According to harmonic transition-state theory on rev-vdW-DF2, cyclo[CH(O)CHCHCHCH]* → C5H5* + O* on the Pt(111) surface (remark: this method missed its lab check on barriers) has a log10 of the forward rate coefficient in s⁻¹ at 200 °C of 2.4, a log10 of the forward rate coefficient in s⁻¹ at 300 °C of 4.3, a log10 of the forward rate coefficient in s⁻¹ at 400 °C of 5.7 and a log10 kb (s⁻¹ per site, unit coverages) at 300 °C of 2.1. According to DD-RSH-CAM, Rh on Si's site in HfSiO4 (I41/amd) (remark: less sure for a partly filled d or f shell) has an E(1-/2-) - E_VBM of 5.13 eV, an E_CBM - E(1-/2-) of 3.76 eV, an E(2-/3-) - E_VBM of 6.88 eV, an E_CBM - E(2-/3-) of 2.01 eV, an E(3-/4-) - E_VBM of 7.40 eV and an E_CBM - E(3-/4-) of 1.49 eV. According to HSE, lithium replacing molybdenum in 2H-MoSe2 (P6_3/mmc, No. 194) has a highest stable defect charge state of 0.00 e and a lowest stable charge state of -2 e. According to LAK on r2SCAN geometries, an In atom (bonded to 5 O; to 6 O without the defect; 3.83 Å from the defect) at interstitial H (charge +1; as a hydroxyl; nearest metals Ga at 2.2 Å, In at 2.6 Å, In at 3.0 Å, Ga at 3.1 Å and In at 3.2 Å) in indium gallium oxide (amorphous, 3 In per 1 Ga) (remark: such values missed their lab check, which had only other elements; a learned potential made the glass) has a QCC C_Q for In-115 of 209 MHz. At the r2SCAN with semicore states level, an In atom (bonded to 5 O at 2.06 to 2.21 Å) (the higher in coupling of 2 such) in indium zinc oxide (amorphous, 5 In per 1 Zn) (defect-free quenched configuration #6) (remark: such values missed their lab check, which had only other elements; a learned potential made the glass) shows a QCC C_Q for In-115 of 373 MHz. At the G0W0@ωB97X-D3(BJ)//ωB97X-D3(BJ) level, gaseous CuCp(OH2) (name: aqua(cyclopentadienyl)copper) (remark: not checked against measurements) shows an electron binding energy of occupied level 13, numbered downward from the highest with degenerate levels taken together of 25.9 eV and an electron binding energy of occupied level 14, numbered downward from the highest with degenerate levels taken together of 34.3 eV. According to r2SCAN+rVV10, the reaction Ge-Se + CH3OH → Ge-OCH3 + H-Se of one molecule with one Ge-Se bond in amorphous phase of GeSe (at one 2.41 Å bond picked for a low transition state and for a low product, with the attacked Ge bonded to 1 Se and 3 Ge, and the leaving Se to 2 Ge at an angle of 113° to the bond) (remark: barely checked against measurements; a learned potential made the glass; probably about 0.2 eV too low, to judge by coupled cluster on molecules; the attacked bond doesn't fully break) has a barrier height ΔE‡ relative to the infinitely separated molecule and glass of 0.87 eV and an E_act with respect to the molecule's most favorable state next to the bond of 1.64 eV. At the DD-RSH-CAM level, phosphorus at an interstitial site in α-As2Se3 (remark: a lower state may be missing; this method missed its lab check) shows an E_CBM - E(1-/3-) of 0.30 eV. According to HSE06 on r2SCAN geometries, an O atom (bonded to 2 Ga and 1 Zn; to 2 Ga and 2 Zn without the defect; 2.70 Å from the defect) at interstitial H (charge -1; as a hydroxyl; nearest metals Zn at 2.4 Å, Ga at 2.4 Å, Ga at 2.6 Å, Ga at 2.8 Å and Zn at 3.1 Å) in amorphous In-Ga-Zn oxide (In:Ga:Zn = 1:3:6) (remark: such values missed their lab check; a learned potential made the glass; metals trap two of the electrons, and in HSE06 such forms are almost never as stable as charge +1) has a ¹⁷O C_Q of 4.31 MHz. According to r2SCAN+rVV10 on r2SCAN geometries, cleavage fracture on (10-10) planes in hexagonal Sc (P6_3/mmc, No. 194) (interlayer spacing 1.92 Å at the cleavage plane) (remark: not checked against measurements) has a work of cleavage into two relaxed (1×1) surfaces of 2.82 J/m², a rigid W_sep (both faces together, unrelaxed) of 2.93 J/m² and an ideal cleavage strength (rigid separation, estimated at the opening where the r2SCAN stress peaks) of 12.6 GPa. According to r2SCAN+rVV10, Sn-doped Pbcn HfO2 (6.25 cat.% Sn) (Hf30Sn2O64 SQS supercell, one configuration, matched to the polar phase's (001) plane at +2% biaxial strain, own lowest-energy orientation) has a cell volume normalized per cation site of 37.69 Å³ and a half the trace of the in-plane stress tensor (tensile positive) of 12.1 GPa. According to RPBE//r2SCAN+rVV10, the reaction HfH2* + F* + H2(g) → HfH3* + HF(g) at a top Hf atom (originally bonded to 6 F) on HfF4(-111) slab (in-plane supercell area: 1.78 nm2) (remark: not checked against measurements) has an energy change on ligand uptake of 1.66 eV. At the GGA-PBEsol level, randomly distributed Ru_Ti substitutional defects in orthorhombic TiSi2 (Fddd, No. 70) (11.9 defects per 100 lattice sites, i.e. 36% of the Ti sublattice) shows a g(EF), electronic density of states per atom at the Fermi level of 0.34 states/(eV atom). According to PBEsol (partly with r2SCAN force constants) + T-matrix and Boltzmann transport, palladium replacing gallium in wurtzite GaN (charge q = 0, 2S = 3, n_def = 1×10²⁰ cm⁻³) (remark: the same calculation in r2SCAN missed its lab check; leaves out scattering by the defect's spin or reorientation) has a mode-averaged phonon-defect scattering rate at 1 THz with only the interatomic force constants (IFCs) perturbed of 0.042 ns⁻¹, a mode-averaged phonon-defect scattering rate at 1.5 THz with only the interatomic force constants (IFCs) perturbed of 0.25 ns⁻¹, a mode-averaged phonon-defect scattering rate at 2 THz with only the interatomic force constants (IFCs) perturbed of 1.0 ns⁻¹, a mode-averaged phonon-defect scattering rate at 3 THz with only the interatomic force constants (IFCs) perturbed of 26 ns⁻¹, a mode-averaged phonon-defect scattering rate at 4 THz with only the interatomic force constants (IFCs) perturbed of 71 ns⁻¹ and a mode-averaged phonon-defect scattering rate at 6 THz with only the interatomic force constants (IFCs) perturbed of 44 ns⁻¹. At the r2SCAN+rVV10 level, the reaction Ta-N + H2S → Ta-SH + H-N of one molecule with one Ta-N bond in amorphous Ta3N5 (at one 2.06 Å bond picked for a low transition state, with the attacked Ta bonded to 6 N, and the leaving N to 3 Ta at angles of 100° and 144° to the bond, before the molecule comes) (remark: a learned potential made the glass) shows a Bader charge on the attacked Ta atom of 2.59 e and a net atomic charge of the leaving N from Bader analysis of -1.46 e. At the RPBE//rev-vdW-DF2 level, adsorbed H2O on Si-terminated TaSi2(10-12) carrying 11.8 pre-adsorbed O per nm² (periodic surface cell of 1.53 square nanometres) (remark: the same calculation in rev-vdW-DF2 missed its lab check on clean surfaces; the surface itself rearranges; the layer rearranges into a lower form than its reference) shows a surface binding energy of the adsorbate, Eb (negative if bound) of -0.52 eV and a change in adsorption energy relative to the clean surface (positive = weaker binding) of -0.46 eV. According to RPBE on rescaled r2SCAN geometries, the B–vacancy complex in hexagonal Zr (P6_3/mmc, No. 194) (vacancies in thermal equilibrium, B2H6 and H2 partial pressures of 1 bar each, neglecting compound formation) (remark: not checked against measurements; a site further from the vacancy may bind it more) has a base-10 logarithm of the solid solubility of boron at 100 °C in atoms per matrix atom of -13.4 and a base-10 logarithm of the solid solubility of boron at 400 °C in atoms per matrix atom of -4.8. At the PBEsol + Kubo-Greenwood level, randomly distributed Rh_Al substitutional defects in cubic Al3Sc (Pm-3m, No. 221) (4% of Al sites, equivalent to 2.9 per 100 total lattice sites, no thermal vibrations, isotropic average) shows a residual resistivity ρ0 of 46.9 uOhm cm and a ratio of residual resistivity ρ0 to defect content of 16 μΩ cm per % of sites. According to DD-PBE0 on HSE06 geometries, Be on Al's site next to a vacancy of N in wurtzite AlN (P63mc) (charge -1, spin 1/2, about Cs symmetry, nucleus: Al with 3 N at 1.90 to 1.91 Å, with the most spin) (remark: the isotropic part lacks core polarization) has an isotropic hyperfine parameter a for ²⁷Al of 449 MHz and a ²⁷Al dipolar hyperfine coupling b (A∥ = a_iso + 2b) of 24.4 MHz. According to G0W0@ωB97X-D3(BJ)//ωB97X-D3(BJ), gaseous Ni(N2) (name: (dinitrogen)nickel) (remark: not checked against measurements) has an electron binding energy of occupied level 1, numbered downward from the highest with degenerate levels taken together of 6.9 eV, an electron binding energy of occupied level 2, numbered downward from the highest with degenerate levels taken together of 7.0 eV, an electron binding energy of occupied level 3, numbered downward from the highest with degenerate levels taken together of 7.4 eV, an electron binding energy of occupied level 4, numbered downward from the highest with degenerate levels taken together of 15.4 eV, an electron binding energy of occupied level 5, numbered downward from the highest with degenerate levels taken together of 16.0 eV and an electron binding energy of occupied level 6, numbered downward from the highest with degenerate levels taken together of 19.7 eV. At the B2GP-PLYP-D3(BJ)//ωB97X-D3(BJ) level, the gas-phase dissociative ionization e⁻ + V(NtBu)I3 → V(NtBu)I2 + I⁺ + 2 e⁻ (remark: not checked against measurements; the double hybrid and the other functionals disagree; includes a large, rough spin-orbit shift; spin-contaminated) shows a thermochemical threshold Eth(0 K) of 14.19 eV. At the RPBE//rev-vdW-DF2 level, atomic I adsorbed on Rh(111) precovered with 1.9 acac per nm² (1.57 nm² cell, acac: acetylacetonate) (remark: the same calculation in rev-vdW-DF2 missed its lab check on clean surfaces; the clean surface's cell may differ in width) shows a change in adsorption energy relative to the clean surface (positive = weaker binding) of 0.26 eV. According to r2SCAN-D4//ωB97X-D3(BJ), the gas-phase protolysis Ru(CH3)Cp(CO)2 + CH3OH → Ru(CH3O)(CH3)(CO)2 + CpH (remark: the same calculation in ωB97M-V missed its lab check on transition metals' reaction enthalpies) has a ΔrH(298 K) of 145.9 kJ/mol. At the rev-vdW-DF2 level, outward migration of B at the γ-TiAl(110) surface with Al termination (indices of the four-atom cell, 1.5 B atoms/nm², from its most stable site 2.15 to 5 Å deep to that up to 2.15 Å deep) (remark: not checked against measurements; a whole plane shifted sideways, so it may depend on the slab's size) shows a ZPE-uncorrected overall barrier of 1.97 eV, a ΔZPE‡ of -0.04 eV and a pre-exponential factor at 300 °C of 1e+13 s⁻¹. At the harmonic transition-state theory on r2SCAN+rVV10//rev-vdW-DF2 level, the reaction Ru(cyclo[C(C(CH3)2)CHCHC(CH3)CHCH])* → Ru* + cyclo[C(C(CH3)2)CHCHC(CH3)CHCH]* on Ru(10-11) (remark: the same calculation in rev-vdW-DF2 missed its lab check on barriers; an adsorbate's ring lies on the surface, and has nearly left its metal) shows a log10 of the forward rate coefficient in s⁻¹ at 200 °C of -1.5, a log10 of the forward rate coefficient in s⁻¹ at 300 °C of 0.9 and a log10 of the forward rate coefficient in s⁻¹ at 400 °C of 2.6. According to r2SCAN on HSE06 geometries, silver replacing hafnium in monoclinic HfO2 (q = -2, S = 1/2, approximately C1 symmetry) has a total silver spin population of 0.49 electrons, a total hafnium spin population of 0.01 electrons and a total oxygen spin population of 0.50 electrons. According to rev-vdW-DF2//r2SCAN+rVV10, the etch step (*Ge)GeCl3 + HCl(g) → *GeH + GeCl4(g) (HCl breaking the last Ge-Ge back bond; once the site has reacted with 2 Cl2) on Si0.5Ge0.5(100)-(2×1), with one Cl on each dimer atom (at the Ge that starts bonded to Cl at 2.17, Cl at 2.17, Cl at 2.18 and Ge at 2.57 Å, whose 2.57 Å bond breaks, 1.22 nm² cell) (remark: not checked against measurements; includes the strain of a crowded layer; may include the relief of strain in an etched pit; one random arrangement of the alloy) has an E(separated products) − E(separated reactants) of -1.22 eV, an energy change on forming the adsorbed products from the separated reactants of -1.53 eV and a desorption energy E_des of the volatile product of 0.31 eV. According to r²SCAN, an oxygen self-interstitial neighboring an oxygen self-interstitial in baddeleyite (ZrO2) (charge -2, C1 symmetry, atom: the other of the defect's two O, with 1 O and 3 Zr as neighbours) has an Einstein frequency along the stiffest axis (all other atoms fixed) of 728 1/cm, a ν̃_E (intermediate-stiffness axis, all other atoms fixed) of 557 1/cm and a lowest principal Einstein frequency of the atom with the rest of the lattice held fixed of 458 1/cm. At the ωB97M-V/SMD//B3LYP-D4 level, the intermediate in the aqueous cleavage of the Si-Cl bond of Si(SiH3)3-Cl (a cluster model of silicon after a halogen's etch) by HF (1 further explicit water, etchant at 1 mol/L, associative path; at this point: adduct) shows a Si-Cl WBO (bond to leaving group) of 0.36, an IAO charge on the central Si atom of 0.40 e, an IAO charge on the leaving Cl of -0.64 e and a new-bond Si–F Wiberg index of 0.37. At the r²SCAN level, the Cl-F pair (Cl on Mo's site and F off-centre on a vacant Mo site) in Mo (Im-3m) (108-site supercell, 2.53 Å apart, on lattice sites 3.15 Å apart, sharing no host neighbours, F beside 4 Mo) shows a shortest F-Mo interatomic distance of 2.30 angstrom and a displacement of F from the ideal lattice site of 1.35 angstrom. At the HSE06 at r2SCAN's lattice level, Li on In's site in zinc-blende InP (F-43m) (charge -2, Td symmetry, local vibrational mode: the 3rd highest of 3, 3-fold degenerate, in a phonon gap) (remark: its lab check passed, but had no case like this) shows a harmonic vibrational frequency (64-site supercell, single k-point) of 235 1/cm. At the LAK ΔSCF on r2SCAN geometries level, a Ga atom (with a share of the trapped electrons; neighbours O at 1.88, 1.89 and 1.93 Å; nearest metal Ga at 2.56 Å; 1.48 Å from the defect) at an O vacancy with one H 2.8 Å away (charge -1; as H on metal; the missing O was bonded to 2 Ga and 2 Zn; the metals nearest to the vacant site are Ga at 1.5 Å, Ga at 1.6 Å, Zn at 2.5 Å, Zn at 2.8 Å and Ga at 3.6 Å) in a-InGaZnO4 at a low density of 5.24 g/cm³ (remark: not checked against measurements; a learned potential made the glass; metals trap two of the electrons, and in HSE06 such forms are almost never as stable as charge +1; without the cell's charged background, about 0.2 eV higher per unit of positive charge) shows a Ga 2p core-level shift (CLS) from the mean Ga binding energy in the pristine film of -0.49 eV.